Simulation summary

| Formula | Space group | Case | Theory | Remark | Result |
|---|---|---|---|---|---|
| Au₄AlP₁₀ | R3m | neutral Al antisite on the Au site (4-fold site), 30-atom host supercell | r²SCAN | - | density of states within about 0.4 eV of the Fermi level 0.127 states/eV per atom |
| Ca2Au3InGa4 | P-4m2 | Al substituting for In, 1 in 4 | r²SCAN | doubtful | density of states within about 0.4 eV of the Fermi level 0.362 states/eV per atom |
| TiAuAl₂ | P4/mmm | Zr replacing Ti, Zr doping level: 25% | rev-vdW-DF2 | - | density of states within about 0.4 eV of the Fermi level 0.464 states/eV per atom |
| Sc₅TiRu₆ | Cmmm | neutral missing Ru atom (next to 6 Ru, 6 Sc and 2 Ti), 36-atom host supercell | HISS | - | density of states within about 0.4 eV of the Fermi level 0.449 states/eV per atom |
| ScCo₂Ga₃ | Cmcm | - | HSE06 | - | density of states within about 0.4 eV of the Fermi level 0.349 states/eV per atom |
| L12 NbRu₃ | - | Cd replacing Ru, 1 in every 24 substituted | PBEsol | - | density of states within about 0.4 eV of the Fermi level 1.027 states/eV per atom |
| Sr₂MgIr₃Sb₄ | P4̄m2 | neutral missing Sr atom, 30-atom host supercell | rMS-RPBEl | - | density of states within about 0.4 eV of the Fermi level 0.566 states/eV per atom |
| ScPt₂Zn | P6₃/mmc | - | PBEsol | - | density of states within about 0.4 eV of the Fermi level 0.415 states/eV per atom |
| TiTaV₂O₆ | R3 | W replacing vanadium (site 1 of 2), 1 in every 8 substituted | r²SCAN | doubtful: the average over energy may be far from the value at the Fermi level itself, and can even change the other way | density of states within about 0.4 eV of the Fermi level 0.273 states/eV per atom |
| NbFeCo₄ | F4̄3m | neutral missing Co atom, 24-atom host supercell | OFR2 | - | density of states within about 0.4 eV of the Fermi level 1.163 states/eV per atom; spin polarisation near the Fermi level -58.86 %; net spin moment of the cell 27.45 μB; largest spin moment on one atom 2.699 μB |
| MgPtPd₄ | Cmmm | neutral B in an interstitial position, 36-atom host supercell | BEEF-vdW | - | density of states within about 0.4 eV of the Fermi level 0.827 states/eV per atom |
| Ru2IrRhCo5Pt | Cm | - | r²SCAN | - | density of states within about 0.4 eV of the Fermi level 1.068 states/eV per atom; spin polarisation near the Fermi level -30.45 %; largest spin moment on one atom 2.092 μB |
| LaYAgCu | P4mm | Zn replacing Cu, 1 in every 8 substituted | vdW-DF2 | - | density of states within about 0.4 eV of the Fermi level 0.976 states/eV per atom |
| Hf₅Ga₂C₃ | C2/m | neutral missing C atom (site 1 of 2), 30-atom host supercell | PBEsol | - | density of states within about 0.4 eV of the Fermi level 0.347 states/eV per atom |
| Co₂NiAl₅ | R3̄m | - | vdW-DF-cx | - | density of states within about 0.4 eV of the Fermi level 0.848 states/eV per atom; spin polarisation near the Fermi level -46.93 %; largest spin moment on one atom 1.262 μB |
| Zr₄S₅SeTe₂ | Pm | Br replacing S (site 5 of 5), 1 in every 15 substituted | LDA | - | density of states within about 0.4 eV of the Fermi level 0.304 states/eV per atom |